Calculations on antimony-121 Mössbauer spectra of Y4AuC2Sb in #187 with r2SCAN yield a chemical isomer shift of antimony with respect to InSb of -0.34 mm/s, a signed quadrupole coupling constant (QCC) of Sb of 13.99 mm/s, an EFG Vzz (Sb) of -31.9 ×10²¹ V/m² and an antimony electric field gradient (EFG) asymmetry parameter of 0.00.
With r²SCAN+rVV10, we obtain for antimony-121 Mössbauer spectra of Ga3AlSb4 in #215 a chemical isomer shift of antimony with respect to InSb of 0.92 mm/s, a signed quadrupole coupling constant (QCC) of Sb of 2.82 mm/s, an EFG Vzz (Sb) of -6.44 ×10²¹ V/m² and an antimony electric field gradient (EFG) asymmetry parameter of 0.00.